DFT results

## tetragonal Rh-Ag-In compound Rh₃Ag₂In (P4/mmm)
r²SCAN results
calculated VBM–CBM gap: 0.0 eV